Simulation summary

formula	space group	system	theory	remark	substitution energy [eV]
Ti$_2$GaC MAX phase	-	vanadium atom occupying a Ga lattice site, 1 of 8 replaced	SevenNet-l3i5 (machine-learned potential)	-	2.1
ilmenite-type ZnSnO3	R-3	Nb substituting for Zn, 1 in 8	DFT-PBEsol	-	-0.7
Tl2MoO4	C2	W substituting for Mo, 1 in 4	SCAN+rVV10	doubtful: it includes the strain energy of another functional's geometry	-0.3
Al4Zr2C5	No. 166	Bi replacing Al (site 1 of 2), 1 out of 12	DFT (LDA)	doubtful: it includes the strain energy of another functional's geometry	4.2
akimotoite (MgSiO3)	R-3	Ge substituting for Mg, 1 in 8	r2SCAN+rVV10	-	6.2
cinnabar-type mercury telluride	-	Ca atom occupying a Hg lattice site ($\mathrm{Ca_{Hg}}$), 1 of 12 replaced	PET-OMat-S (machine-learned potential)	-	-2.4
NiCu$_8$Al$_3$	C2, monoclinic	Li atom occupying a Cu lattice site ($\mathrm{Li_{Cu}}$) (site 5 of 5), 1 of 32 replaced	PET-OMAD-S (machine-learned potential)	-	0.1
Ti$_3$B$_4$	C2/m, monoclinic	C atom occupying a B lattice site ($\mathrm{C_{B}}$) (3-fold site), 1 of 20 replaced	DFT-HSE06	-	0.9
LaScNiS3	P21/m	Cl substituting for S (4-fold site), 1 in 12	r2SCAN+rVV10	-	0.6
Co$_2$Al$_5$	P6$_3$/mmc, hexagonal	Pt atom occupying a Co lattice site ($\mathrm{Pt_{Co}}$) (12-fold site), 1 of 8 replaced	DFT-r2SCAN	-	-1.2
MnGa$_5$	I4/mcm, tetragonal	In atom occupying a Ga lattice site ($\mathrm{In_{Ga}}$) (9-fold site), 1 of 20 replaced	r2SCAN+rVV10	doubtful: it includes the strain energy of another functional's geometry	0.2
Ir$_4$InSe$_8$	I-4m2, tetragonal	Pt atom occupying an Ir lattice site ($\mathrm{Pt_{Ir}}$), 1 of 8 replaced	DFT-r2SCAN	-	-0.5
La$_4$Ge$_2$As	I-42d, tetragonal	Bi atom occupying an As lattice site ($\mathrm{Bi_{As}}$), 1 of 4 replaced	r2SCAN+SOC	doubtful: it includes the strain energy of another functional's geometry	1.2
Co$_7$Al$_{12}$	P-1, triclinic	Ge atom occupying an Al lattice site ($\mathrm{Ge_{Al}}$) (site 4 of 6), 1 of 24 replaced	DFT-HSE06	doubtful: it includes the strain energy of another functional's geometry	-0.1
FeCo2Ga	Fm-3m	Ta substituting for Ga, 1 in 8	DFT-r2SCAN	-	0.2
Y$_3$ZrO	R-3m, rhombohedral	W atom occupying a Zr lattice site ($\mathrm{W_{Zr}}$), 1 of 7 replaced	DFT-r2SCAN	-	1.3
Pd$_2$Cu$_3$	C2/m, monoclinic	Li atom occupying a Pd lattice site ($\mathrm{Li_{Pd}}$), 1 of 12 replaced	DFT-r2SCAN	-	-0.2
Si2GeSn	I212121	P substituting for Si (next to 2 Ge and 2 Si), 1 in 16	DFT-HSE06	-	0.6
Ba$_2$SrTeO$_6$	R-3, rhombohedral	Na atom occupying a Ba lattice site ($\mathrm{Na_{Ba}}$), 1 of 8 replaced	DFT-PBEsol	-	4.8
GeSi$_{15}$	R3, rhombohedral	Al atom occupying a Si lattice site ($\mathrm{Al_{Si}}$) (site 5 of 7), 1 of 30 replaced	PET-MAD-S 1.6 (machine-learned potential)	-	0.3
A15 Ti$_3$Ir	-	Mo atom occupying an Ir lattice site ($\mathrm{Mo_{Ir}}$), 1 of 8 replaced	DFT-HSE06	-	3.2
Ag4InBi	F-43m	Al substituting for In, 1 in 4	PET-OMat-S (machine-learned potential)	-	0.6
CdZn3S4	P-4m2	In substituting for Zn (site 1 of 2), 1 in 12	r2SCAN+D3(BJ)-ATM	doubtful: it includes the strain energy of another functional's geometry	1.8
NbRh	P4/mmm, tetragonal	Ta atom occupying a Nb lattice site ($\mathrm{Ta_{Nb}}$), 1 of 16 replaced	SevenNet-0 (machine-learned potential)	-	-0.2